Simulation summary

bixbyite In2O3 (Ia-3), interstitial H, in the lowest form on its migration path by hybrid DFT (HSE06) (remark: not checked against measurements) => relaxation volume (charge +1, Fermi level at the valence band top) 3.6 Å³, relaxation volume (charge +1, Fermi level at the conduction band bottom) 9.6 Å³
B20 CoSi (P2_13), Al substitutional on Co (AlCo) by DFT-PBEsol (remark: not checked against measurements) => relaxation volume 6.9 Å³, slope of the formation energy with tensile biaxial strain in the (001) plane -126 meV/%, slope of the formation energy with tensile strain under uniaxial stress along [100] -45 meV/%
MgO, Pd substitutional on Mg (PdMg), lowest-energy configuration for each charge state by DFT (r2SCAN) (remark: not checked against measurements) => relaxation volume (charge +1, Fermi level at the valence band top) 4.0 Å³, relaxation volume (charge +1, Fermi level at the conduction band bottom) 13.8 Å³
baddeleyite-type HfO2, C-Si pair (CO–SiHf), lowest-energy configuration for each charge state by DFT (r2SCAN) (remark: not checked against measurements) => relaxation volume (charge +3, Fermi level at the valence band top) 0.0 Å³, relaxation volume (charge +3, Fermi level at the conduction band bottom) 2.6 Å³
Si, Ge at an interstitial site (Ge_{i}), lowest-energy configuration for each charge state by DD-r2SCAN => relaxation volume (charge +2, Fermi level at the valence band top) 16.0 Å³, relaxation volume (charge +2, Fermi level at the conduction band bottom) 10.6 Å³, slope of the formation energy with tensile biaxial strain in the (001) plane (charge +2, Fermi level at the valence band top) -125 meV/%, slope of the formation energy with tensile strain under uniaxial stress along [110] (charge +2, Fermi level at the valence band top) -59 meV/%
ordered Hf0.5Zr0.5O2 (Pc), F-H pair (F_{O}–H_{i}), ordered alloy, lowest-energy configuration for each charge state by DFT (r2SCAN) (remark: not checked against measurements) => relaxation volume (charge -2, Fermi level at the valence band top) 7.1 Å³, relaxation volume (charge -2, Fermi level at the conduction band bottom) 2.9 Å³, slope of the formation energy with tensile biaxial strain in the (001) plane (charge -2, Fermi level at the valence band top) -30 meV/%, slope of the formation energy with tensile strain under uniaxial stress along [100] (charge -2, Fermi level at the valence band top) 50 meV/%
4H-CSi, P-O pair (P_{Si}–O_{i}), lowest-energy configuration for each charge state by DD-r2SCAN (remark: not checked against measurements) => relaxation volume (charge -1, Fermi level at the valence band top) 7.2 Å³, relaxation volume (charge -1, Fermi level at the conduction band bottom) 6.7 Å³, slope of the formation energy with tensile biaxial strain in the (001) plane (charge -1, Fermi level at the valence band top) -147 meV/%, slope of the formation energy with tensile strain under uniaxial stress along [100] (charge -1, Fermi level at the valence band top, minimum over orientations) -66 meV/%, slope of the formation energy with tensile strain under uniaxial stress along [100] (charge -1, Fermi level at the valence band top, maximum over orientations) -43 meV/%
Al3Sc (Pm-3m), substitutional Nb on the Al sublattice at an anti-phase boundary on (111), displacement vector 1/2[1-10] by r2SCAN (VASP) => relaxation volume (far from the fault) 6.9 Å³